Simulation summary

With r2SCAN ΔSCF on r2SCAN+rVV10 geometries, we obtain for a surface Ti atom (bonded to 5 O, and to O of the adsorbate; 2.7 Å below the adsorbate-free surface's top heavy atom; one of 2 alike) beside intact adsorbed RuO4 on chlorinated rutile TiO2(110), with 2.6 terminal Cl and 2.6 bridging Cl per nm² (adsorption density 0.87 nm⁻²) (remark: its lab check passed, but had no case like this; its calibration, in a metal, may not carry over; less sure, as electrons probably drifted into a level that the hole pulls down; less sure for a transition metal in a compound) a core-level Ti 2p3/2 binding energy (from the vacuum level of the adsorbate-free surface, calibrated to one measured line) of 464.19 eV.
With RPBE ΔSCF on r2SCAN+rVV10 geometries, we obtain for a surface Ti atom (bonded to 8 Si, and to N of the adsorbate; 0.2 Å above the adsorbate-free surface's top heavy atom; one of 2 alike) beside intact adsorbed ZrCp(NMe2)3 on clean (001) face of TiSi2 in the C54 structure (adsorption density 0.64 nm⁻²) (remark: its lab check passed, but had no case like this; the thin slab distorts; the surface is metastable, as it has a lower form; its calibration, in a metal, may not carry over; at best metastable, as a reacted form is lower) a core-level Ti 2p3/2 binding energy (from the Fermi level, calibrated to one measured line) of 454.11 eV.
With PBEsol ΔSCF on r2SCAN+rVV10 geometries, we obtain for a surface Ti atom (bonded to 5 N, and to Br of the adsorbate; level with the adsorbate-free surface's top heavy atom; one of 4 alike) beside intact adsorbed TiBr4 on bare (100) face of TiN (adsorption density 0.86 nm⁻²) (remark: its lab check passed, but had no case like this; its calibration, in a metal, may not carry over) a core-level Ti 2p3/2 binding energy (from the Fermi level, calibrated to one measured line) of 454.86 eV.
With LAK ΔSCF on r2SCAN geometries, we obtain for a Ti atom (bonded to 3 N at 1.99 to 2.08 Å, 2 O at 2.17 to 2.27 Å and 1 Cl at 2.45 Å; bonded to the added Cl; in the electrode's outer plane that the polarization points towards) at interstitial Cl (1.5 Å into the orthorhombic Hf0.5Zr0.5O2 from the electrode's outer plane that the polarization points towards) in a stack of orthorhombic Hf0.5Zr0.5O2 sandwiched between two TiN(111) electrodes with 5.6 extra O/nm² (remark: atoms' shifts narrowly missed their lab check; one small model of the interface; the oxide has a head-to-head domain wall; includes a wider rearrangement of the stack; atoms move off their sites) a core-level Ti 2p3/2 binding energy (from the Fermi level, calibrated to one measured line) of 454.44 eV and a core-level Ti 2p binding-energy shift (relative to the mean line inside the electrode without the defect) of -0.59 eV.